Simulation summary

According to PBEsol ΔSCF on r2SCAN+rVV10 geometries, a surface Hf atom (bonded to 7 O, and to O of the adsorbate; 2.5 Å below the adsorbate-free surface's top heavy atom) beside intact adsorbed Si(OEt)4 on amorphous HfO2 with 6.7 OH per nm² (coverage 0.84 per nm²) (remark: its lab check passed, but had no case like this; one small patch, and a learned potential made the glass; its calibration, in a metal, may not carry over; a bond of the surface opens; less sure for a transition metal in a compound) has a core-level Hf 4f7/2 binding energy (from the vacuum level of the adsorbate-free surface, calibrated to one measured line) of 20.69 eV.